First-principles data

## tetragonal GaAlSb₂ (gallium aluminum antimonide) in P-4m2, Bᵢ, alloy with ordered site occupancies
DD-RSH-CAM results
remark: a lower state may be missing; the guest may have taken a host atom's site; a further charge may be stable; this method missed its lab check
most positive thermodynamically stable charge state: 1 e

## (0001) GaN capped with Al₂O₃, N atom (bonded to 4 Ga at 1.89 to 1.96 Å; 3.4 Å from the defect's centre; 1.6 Å into the GaN from the interface at the Ga face (0001) of GaN) at an N vacancy with added F (charge 0; 0.4 Å into the GaN from the interface at the Ga face (0001) of GaN) in a stack
PBEsol ΔSCF on HSE06 geometries results
remark: atoms' shifts narrowly missed their lab check; one small model of the interface; the glass has partly ordered
change in the same atom's N 1s binding energy on introducing the defect: 0.26 eV
ΔE_B^initial(N 1s) vs. the same atom without the defect: 0.32 eV
ΔE_B^final(N 1s), screening term only, vs. the same atom without the defect: -0.06 eV

## rearranged form of fluorinated α-Al2O3(1-102), with terminal F and bridging F, after adsorbing 3.3 HF per nm², removal of one surface atom as AlF3(g), 1.22 nm² cell
rev-vdW-DF2//r²SCAN+rVV10 results
remark: not checked against measurements; a rebuilt layer, which a real surface needn't reach; an upper bound
ΔE_rem (minimum over sites found, any ligands supplied by the surface): 2.45 eV

## intermediate complex in the ligand exchange AlH(C₂H₅)₂ + BH₃ → AlH₂(C₂H₅) + BH₂CH₂CH₃ in the gas phase, singlet state, after bond formation but before bond cleavage
ωB97X-D3(BJ) results
B-C internuclear distance for the bond formed in going from reactants to products: 1.69 angstrom
Mayer bond order of the new B–C bond made by the reaction: 0.78

## adsorbed Nb monomer on the clean (001) surface of beta-Mo₂N
r²SCAN+rVV10 results
remark: this method missed its lab check on metal adatoms; the adatom is metastable, as it's lower once it enters or rearranges the surface; the slab's magnetism may be an artefact
adatom adsorption energy, E_ads = E(slab+atom) − E(slab) − E(atom): -5.088 eV

## C in Fd-3m, Ba on C's site, charge -2, no free-carrier scattering, 1e20 defects/cm³
PBEsol (partly with r²SCAN force constants) + T-matrix and Boltzmann transport results
remark: the same calculation in r2SCAN missed its lab check on dopants that give free carriers; from a small supercell, whose images affect the defect strongly
κ_ph at room temperature for a 20 nm phonon-boundary scattering length: 58.8 W/m·K
κ_ph at room temperature for a 100 nm phonon-boundary scattering length: 146 W/m·K
κ_ph at room temperature for a 1000 nm phonon-boundary scattering length: 254 W/m·K

## gas-phase conversion of Nb(CH₃O)₂Cl₃ to Nb(CH₃O)₃Cl₂ via protonolysis by CH₃OH with release of HCl
ωB97X-D3(BJ) results
entropy of reaction at 298 K and 1 bar: -14.3 J/(mol K)
zero-point energy correction to the reaction enthalpy: -10.4 kJ mol⁻¹

## cubic intermetallic NiAl in Pm-3m, pure shear stress on the (112) plane in the [11-1] direction
r²SCAN results
remark: not checked against measurements; approximate; only a few wavevectors were tested
ideal strength (true stress, limited by phonon instability): 10.0 GPa
engineering shear strain γ at first instability: 13.8 %

## F diffusion along the bcc Mo Σ5[001](210) STGB
RPBE results
remark: the same calculation in r2SCAN missed its lab check
ΔE_sub of F relative to the most stable F state there: 0.00 eV
interstitial F energy relative to the most stable F site there: 0.13 eV

## supported Pd cluster (5 atoms) on clean TiO₂(110) in the rutile structure, lowest-energy geometry found, no chemical reaction with the support
rev-vdW-DF2 results
remark: the same calculation in r2SCAN+rVV10 missed its lab check; depends on the slab's thickness
per-atom dissociation energy of the supported cluster into isolated adatoms: 0.99 eV
dissociation energy for loss of one atom as an isolated adatom: 1.62 eV
formation energy per atom relative to the bulk metal: 1.36 eV
average binding energy per atom of the supported cluster, free-atom reference (positive = bound): 2.66 eV
E_3 + E_2 − E_N (adsorbed clusters, N the total number of atoms): 2.45 eV

## a Si vacancy near the interface of SiO2 on Si(111), 0.9 Å into the Si from interface 1, at a site bonded to 1 O + 3 Si
TASK results
remark: one site in one model; includes a wider rearrangement of the stack; the carrier is trapped on other atoms nearby; its rebonding leaves an atom further out short of a bond; a broken-symmetry spin state; the same calculation in HSE06 missed its lab check
0/-1 trap level above the silicon valence band edge: 0.69 eV

## tetragonal HfSiO₄ in I4₁/amd, Gd_Si, Δμ_i = 0 for all elements, relative to the elemental phases
HSE results
remark: the guest's 4f shell is frozen; not checked against measurements
E_form (E_F at midgap): 3.63 eV
preferred defect charge q with the electron chemical potential at mid-gap: -1 e
energy of formation for net charge +3 with the electron chemical potential at the VBM: 1.92 eV
energy of formation for net charge +2 with the electron chemical potential at the VBM: 2.28 eV
energy of formation for net charge +1 with the electron chemical potential at the VBM: 3.57 eV
energy of formation for net charge 0 with the electron chemical potential at the VBM: 5.33 eV

## the first transition state in the aqueous cleavage of the Si-H bond of Si(SiH3)2(OH)-H (a cluster model of silicon) by water (helped by H3PO4), 3 further explicit waters, etchant at 1 mol/L, associative path; at this point: Si-O forms and 2 H transfers
ωB97M-V/SMD//B3LYP-D4 results
Si(central)–H(leaving) Wiberg index: 0.77
charge of the central Si in Knizia's intrinsic atomic orbital scheme: 0.73 e
intrinsic atomic orbital (IAO) charge of the departing hydrogen: -0.26 e
Si-O Wiberg bond order (forming bond): 0.47

## a single Ti adatom at an A step (with a square microfacet) of Zr(0001)
RPBE results
remark: the same calculation in r2SCAN+rVV10 missed its lab check on barriers; functionals disagree on its spin; the slab's magnetism may be an artefact
activation energy for hopping down over the step edge, starting at the upper edge: 0.547 eV
step-descent barrier by exchange, from the upper step edge: 0.383 eV

## OH-terminated amorphous InGaZnO₄ (6.9 OH nm⁻²), C atom (in C6H18N3Ta; bonded to 3 H and N; one of 6 alike) of the adsorbed product of the step O-H* + O-Ta(NMe2)4* → (O)2Ta(NMe2)3* + HNMe2 (earlier: Ta(NMe2)5 binds at O-H and loses NMe2 as HNMe2), coverage 0.86 × 10¹⁴ cm⁻²
PBEsol ΔSCF on r²SCAN+rVV10 geometries results
remark: its lab check passed, but had no case like this; one small patch, and a learned potential made the glass; the surface is metastable, as it has a lower form; the product may have lower forms
C 1s binding energy (referenced to the vacuum level of the adsorbate-free surface, calibrated to one measured line): 290.92 eV

## p-OSG (SiCOH) with 2 CH3 per 3 Si (cell composition Si₂₇C₁₈O₄₅H₅₄), reaction Si-O + H2S → Si-SH + H-O of one molecule with one Si-O bond, scissile bond of 1.63 Å chosen to give a low-energy transition structure, attacked Si center bearing 3 O and 1 C, departing O 2-fold coordinated by Si with a bond angle of 144°
transition-state theory on r²SCAN+rVV10 results
remark: not checked against measurements; the glass is a bond-switching model; may be several orders of magnitude too high; rough, as the saddle's unstable mode wasn't resolved; no tunnelling or back reaction
base-10 logarithm of the unimolecular rate constant in s⁻¹ for reaction of the pre-reactive complex at 25 °C: -18.0
log10(r/s⁻¹) for the per-bond rate r at 25 °C and an equilibrium gas pressure of 1 bar: -21.6